Computed values

Formula, Case, Theory, Remark, Result
V_O in amorphous In-W-Zn-O (In:W:Zn = 3:1:2 at. ratio), "average over 3 sites, each O site surrounded by 3 In + 1 Zn", DFT-HSE06, "a learned potential made the glass; probably too shallow; leaves out levels buried in the valence band; some of its traps are shallow in r2SCAN, and may ionise in a larger cell", "occupied Kohn-Sham defect level with respect to the conduction band edge, charge 0 -1.25 eV"
oxygen vacancy in amorphous indium–titanium oxide (In:Ti atomic ratio 5:1), averaged over sites, HSE06 (relaxed in HSE06), "a learned potential made the glass; probably too shallow; leaves out levels buried in the valence band, so may be too shallow; some of its traps are shallow in r2SCAN, and may ionise in a larger cell", "occupied Kohn-Sham defect level with respect to the conduction band edge, charge 0 -1.25 eV"
"O vacancy with one H inside, in amorphous InSbO (cation ratio In:Sb = 5:1)", averaged over sites, HSE06 (relaxed in HSE06), "a learned potential made the glass; not checked against measurements; leaves out levels buried in the valence band, so may be too shallow; some of its traps are shallow in r2SCAN, and may ionise in a larger cell", "occupied Kohn-Sham defect level with respect to the conduction band edge, charge -1 -0.96 eV"
O vacancy occupied by a single H atom in amorphous In-Sn-Zn-O (In:Sn:Zn = 1:1:1), averaged over sites, DD-PBE0, "a learned potential made the glass; not checked against measurements; leaves out levels buried in the valence band, so may be too shallow; some of its traps are shallow in r2SCAN, and may ionise in a larger cell", "occupied Kohn-Sham defect level with respect to the conduction band edge, charge -1 -1.32 eV"